Zr4SiGe in I422 by optB86b-vdW → computed bandgap energy 0.00 eV
orthorhombic hafnium tin oxide (HfSnO4) in Cmmm, under 2.5 GPa pressure by sX-LDA → atomic volume 11.5 A^3/atom
trigonal Pt-Pd-Cu compound Pt3Pd2Cu in P-3m1 by r²SCAN+SOC → atomic volume 14.6 A^3/atom
triclinic SrCuAgGeS3Se in P1 by MS0 → atomic volume 22.5 A^3/atom
LaAg5F8 in I-4m2 by GGA-PBEsol → bulk modulus B 73 GPa
beta-barium hexafluorozirconate by r²SCAN (remark: without LO-TO splitting) → maximum zone-center phonon frequency (no LO-TO splitting) 555 cm-1
Pd3FeAg2 in P4/mmm by r²SCAN (remark: without LO-TO splitting) → maximum zone-center phonon frequency (no LO-TO splitting) 238 cm-1
Te2SbAsI2 in Pm by DD-PBE0 → computed bandgap energy 1.13 eV
tetragonal Pd-Al compound Pd5Al in P4/mmm by MS1 → average DOS within approximately ±0.2 eV of the Fermi level 1.072 states/eV per atom
monoclinic gold(III) phosphate in C2/c by r²SCAN → static k value 5.8
monoclinic Zn-In-Cd compound ZnInCd3 in Cm, lattice fixed to that of ZnInGa3 by HSE → average DOS within approximately ±0.2 eV of the Fermi level 0.385 states/eV per atom
Cd2PCl2 in C2/m by MS0 (remark: doubtful) → hole conductivity effective mass (directional harmonic mean) 1.007 mₑ